## Na$_6$OTe$_2$ [P-3m1, no. 164]
PET-OMat-S (machine-learned potential) results
cell volume per atom: 24.0 A^3/atom

## Cd$_5$In$_2$S$_8$ [I-4m2, no. 119]
DFT (PBEsol) results
bulk modulus K: 45 GPa